Simulation summary

[LDA] BiSnAg (P-43m): density of states within about 0.4 eV of the Fermi level = 0.526 states/eV per atom
[r²SCAN] Tl₂SbBi (R3m): density of states within about 0.4 eV of the Fermi level = 0.186 states/eV per atom, energy relative to the P-4m2 order = 0.545 meV/atom
[PBEsol] ZrUCsTe₅ (Pmma): density of states within about 0.4 eV of the Fermi level = 0.885 states/eV per atom, spin polarisation near the Fermi level = 69.16 %, largest spin moment on one atom = 1.784 μB
[PBEsol] Hf2ZrPd4Ge2Si2 (Immm): density of states within about 0.4 eV of the Fermi level = 0.333 states/eV per atom